Simulation summary

Calculations on Zn on Si's site in diamond cubic Si [Fd-3m] (charge -1, spin 1/2, about Cs symmetry, nucleus: Si with 3 Si at 2.34 to 2.35 Å and 1 Zn at 2.50 Å, with the most spin) with hybrid DFT (HSE06) (remark: the isotropic part lacks core polarization) yield a principal ²⁹Si hyperfine value (smallest in size) of -91.7 MHz, a principal ²⁹Si hyperfine value (middle in size) of -92.1 MHz and a principal ²⁹Si hyperfine value (largest in size) of -214 MHz.
With hybrid DFT (HSE06), we obtain for a pair made of a Si-on-N antisite and a N monovacancy in beta-Si3N4 (charge -3, spin 1/2, on the N site with 3 Si at a mean 1.74 Å and the N site with 3 Si at a mean 1.74 Å, about C1 symmetry, nucleus: Si with 3 N at 1.85 to 1.90 Å and 1 Si at 2.34 Å, with the most spin) (remark: the isotropic part lacks core polarization) a principal ²⁹Si hyperfine value (smallest in size) of -312 MHz, a principal ²⁹Si hyperfine value (middle in size) of -321 MHz and a principal ²⁹Si hyperfine value (largest in size) of -369 MHz.